According to r²SCAN, BaTaO3 (barium tantalum oxide) (Pm-3m) (wavelength: 496, thickness: 200) has a reflectance difference between polarizations at 496 nm of 0 points.